First-principles data

When the gas-phase dissociative electron attachment e⁻ + Ni(C2Me2)(CO)2 → Ni(C2Me2)(CO)⁻ + CO (C2Me2: 2-butyne) is calculated with B2GP-PLYP-D3(BJ)//ωB97X-D3(BJ) (remark: not checked against measurements; the double hybrid and the other functionals disagree; spin-contaminated), the 0 K thermochemical threshold energy is 2.31 eV.
We ran B3LYP-D4/C-PCM on the transition state in the aqueous oxidation of the Si-Ge bond of Si(GeH3)(OH)2-GeH3 (a cluster model of SiGe) by Cl2 (3 further explicit waters, etchant at 1 mol/L, one-step oxidation; at this point: Si-Cl forms, Ge-Cl forms, Si-Ge breaks and Cl-Cl breaks) and found that its r(Si–Ge_leaving) is 2.561 angstrom, its imaginary frequency (absolute value) is 198 cm⁻¹, its bond-forming Si–Cl distance is 2.913 angstrom and its angle between the incoming and leaving groups at the reaction center is 62 degrees.
When HfCl4 adsorbed on a full inhibitor layer of butylamine (bound by BuNH2 → C4H11N*; 1.7 per nm²) on amorphous Si3N4 surface with 4.3 NH2 nm⁻² and 4.3 NH nm⁻² (1.16 nm² periodic slab model) is calculated with transition-state theory on r2SCAN+rVV10 (remark: not checked against measurements; one patch of a glass that a learned potential made; the slab has a lower form; with estimated vibrations), the activation energy for molecular desorption from the Arrhenius equation at 250 °C is 2.37 eV, the log10 of the pre-exponential factor for molecular desorption in s⁻¹ at 250 °C is 18.8, the base-10 logarithm of the rate constant for desorption of the intact molecule in s⁻¹ at 150 °C is -9.5, the base-10 logarithm of the rate constant for desorption of the intact molecule in s⁻¹ at 250 °C is -4.1 and the base-10 logarithm of the rate constant for desorption of the intact molecule in s⁻¹ at 350 °C is -0.4.
We ran r2SCAN-D4//ωB97X-D3(BJ) on the gas-phase DEA channel Rh(NH2)3 + e⁻ → Rh(NH2)2⁻ + NH2 (remark: not checked against measurements; a ground state's spin is unsure) and found that its 0 K thermochemical threshold energy is 1.88 eV.